Calculated properties

Ti4Mn2Rh4Au2AlGa3 (Fmm2)
functional: HSE06
calculated VBM–CBM gap: 0.0 eV